r²SCAN+rVV10 predicts that aluminum incorporated on the copper sublattice in tetragonal CuS [P4_2/mmc, #131] (1 in every 16 substituted) (remark: doubtful: it includes the strain energy of another functional's geometry) has a substitution energy E_sub of -1.1 eV.